DFT results

C8H18Cl2Cu2S2 [P21/c] / r²SCAN+rVV10 / average Bader charge of Cu: 0.58 e / average Bader charge of C: -0.05 e / average Bader charge of H: 0.04 e / average Bader charge of S: -0.07 e / average Bader charge of Cl: -0.69 e
SrFe2(P2O7)2 [P-1] / r²SCAN+U / average Bader charge of Sr: 1.73 e / average Bader charge of Fe: 2.07 e / average Bader charge of P: 3.89 e / average Bader charge of O: -1.53 e
AuCu4 [Immm, orthorhombic] / r2SCAN meta-GGA / average Bader charge of Cu: 0.11 e / average Bader charge of Au: -0.43 e
KTl2F8 [C2/m] / r2SCAN meta-GGA / average Bader charge of K: 0.92 e / average Bader charge of Tl: 1.99 e / average Bader charge of F: -0.61 e
F2Fr3I [Immm, orthorhombic] / r²SCAN+rVV10 / average Bader charge of Fr: 0.87 e / average Bader charge of I: -0.81 e / average Bader charge of F: -0.90 e
CuPdO3 [Cmmm] / r²SCAN+U / average Bader charge of Cu: 1.21 e / average Bader charge of Pd: 1.51 e / average Bader charge of O: -0.91 e
Al2O7Sm2Sr [I4/mmm, tetragonal] / r2SCAN meta-GGA / average Bader charge of Sr: 1.60 e / average Bader charge of Sm: 2.15 e / average Bader charge of Al: 2.59 e / average Bader charge of O: -1.58 e
Sc2MgGa [Fm-3m] / r2SCAN meta-GGA / average Bader charge of Sc: 1.19 e / average Bader charge of Mg: 0.73 e / average Bader charge of Ga: -3.12 e
AuCu4Si [Imma, orthorhombic] / r2SCAN meta-GGA / average Bader charge of Cu: 0.08 e / average Bader charge of Au: -0.49 e / average Bader charge of Si: 0.18 e
parawollastonite (calcium metasilicate) [P21/c, monoclinic] / r2SCAN meta-GGA / average Bader charge of Ca: 1.63 e / average Bader charge of Si: 3.32 e / average Bader charge of O: -1.65 e
CaGaNi2Sc [Imm2, orthorhombic] / r2SCAN meta-GGA / average Bader charge of Ca: 1.27 e / average Bader charge of Sc: 1.48 e / average Bader charge of Ni: -1.06 e / average Bader charge of Ga: -0.65 e
Al2MgTi [P4/mmm, tetragonal] / r2SCAN meta-GGA / average Bader charge of Mg: 1.52 e / average Bader charge of Ti: 0.70 e / average Bader charge of Al: -1.11 e
BiPuRb2Te4 [P2/m, monoclinic] / r²SCAN+rVV10 / average Bader charge of Rb: 0.78 e / average Bader charge of Bi: 0.91 e / average Bader charge of Pu: 1.63 e / average Bader charge of Te: -1.02 e
CsCu3O2 [P-3m1, trigonal] / r2SCAN meta-GGA / average Bader charge of Cs: 0.84 e / average Bader charge of Cu: 0.47 e / average Bader charge of O: -1.12 e
BiHO6Se2 [Cc, monoclinic] / r²SCAN+rVV10 / average Bader charge of Bi: 2.06 e / average Bader charge of H: 0.63 e / average Bader charge of Se: 2.09 e / average Bader charge of O: -1.15 e
Pd2Pt5Sn [Pbam, orthorhombic] / r2SCAN meta-GGA / average Bader charge of Pd: 0.01 e / average Bader charge of Pt: -0.24 e / average Bader charge of Sn: 1.17 e